Computed values

Calculations on the [Zn(C6H6O7)(H2O)3] species in an aqueous medium (octahedral, singlet, ligand bound by 1 alcohol OH and 2 carboxyl O, protonated at carboxyl O and coordinated alcohol O; ligand, in any protonation state: citrate) with ωB97M-V/SMD//B3LYP-D4 with no outer waters yield a minimum Wiberg bond order between Zn and a carboxyl O of the ligand of 0.12, a Zn–O(ligand carboxyl) Wiberg bond order (max.) of 0.13, a Wiberg bond order from Zn to the ligand's alcohol OH of 0.09, a WBI_min(Zn–OH2) of 0.10 and a max. WBI(Zn–OH2) of 0.11.